Formula	Symmetry	Case	Theory	Result
LiCsGeF6	P312	+3% biaxial strain in the (0001) plane, other dimensions held	HSE06	lowest optical phonon at the zone centre (negative if imaginary) 40.75 cm⁻¹
PdPtBr6	R-3	-	rev-vdW-DF2	lowest optical phonon at the zone centre (negative if imaginary) 59.01 cm⁻¹
TiRh2Al3	P4/mmm	+0.75% biaxial strain in the (001) plane	HSE06	lowest optical phonon at the zone centre (negative if imaginary) 115.6 cm⁻¹
AuCuPdTi	I-4m2	-	PBEsol	lowest optical phonon at the zone centre (negative if imaginary) 130.6 cm⁻¹
ZrSi2CGe2	Imm2	+3% biaxial strain in the (100) plane	r²SCAN	lowest optical phonon at the zone centre (negative if imaginary) 60.15 cm⁻¹
Cu4Sn	I4/m	+1.6% biaxial strain in the (001) plane, other dimensions held	HSE06	lowest optical phonon at the zone centre (negative if imaginary) 83.87 cm⁻¹
MgAl2SeSTe2	P1	-	r²SCAN	lowest optical phonon at the zone centre (negative if imaginary) 65.29 cm⁻¹; mean electronic relative permittivity 5.437; long-wavelength refractive index (mean over directions) 2.332
Cu3SrBa2O6	C2/m	-	PET-OMAD-S (machine-learned potential)	lowest optical phonon at the zone centre (negative if imaginary) 101.4 cm⁻¹
Sr2CN2F2	P-3m1	-	WC	lowest optical phonon at the zone centre (negative if imaginary) 71.25 cm⁻¹
SnPb3S4	P4/mmm	-	PBEsol	lowest optical phonon at the zone centre (negative if imaginary) -56.54 cm⁻¹
AlGaIn3As5	Cm	-	PET-OMat-S+D3(BJ) (machine-learned potential)	lowest optical phonon at the zone centre (negative if imaginary) 42.46 cm⁻¹
Cu7Si	Fm-3m	-1% uniaxial strain along [110]	HSE06	lowest optical phonon at the zone centre (negative if imaginary) 78.73 cm⁻¹